Calculated properties

* H interstitial in amorphous In-W-O (In:W = 5:1): DD-PBE0 (remark: a learned potential made the glass; not checked against measurements) site-to-site standard deviation of the energy difference between the OH configuration with two adjacent trapped electrons and the hydride configuration (q = -1) 0.45 eV
* amorphous InZnO_x (In/Zn = 1/2), Zn atom (bonded to 4 O; 2.49 Å from the defect) at an O vacancy (charge +2; the missing O was bonded to 4 Zn; nearest metals Zn at 2.0 Å, Zn at 2.1 Å, Zn at 2.3 Å, Zn at 2.5 Å and Zn at 3.5 Å): r²SCAN (remark: not checked against measurements; a learned potential made the glass; includes a lasting rearrangement of the glass; without the cell's charged background, about 0.2 eV higher per unit of positive charge; with the core hole its sign may differ) Zn 1s BE shift (initial state only) vs. mean Zn BE of the defect-free film 0.18 eV, initial-state zinc 1s core-electron binding energy minus that of the same atom without the defect 0.30 eV
* lithium and silicon co-doped zinc blende AlN, 12.5 at.% Li and 25 at.% Si on the cation sublattice, zero stress, one Al30Si12Li6N48 special quasirandom structure (SQS): r2SCAN+rVV10 Q_Bader(Al), mean 2.49 e, Q_Bader(Li), mean 0.87 e, Q_Bader(Si), mean 3.14 e, Q_Bader(N), mean -2.45 e
* clean β-Si3N4(0001) slab, C atom (in C8H12Pt; bonded to 3 C) of reacted Pt(MeCp)Me3 (split into C9H15Pt (on N and Si) and H (on N)), at a coverage of 0.67/nm²: r2SCAN on r2SCAN+rVV10 geometries (remark: the surface is metastable, as it has a lower form; other products may be lower; less sure, as electrons probably drifted into a level that the hole pulls down) q_Bader(C) with the core hole (hole charge included) -1.17 e, number of electrons gained by the adsorbate on core-hole formation from Bader analysis, which overestimates the charge transfer 0.32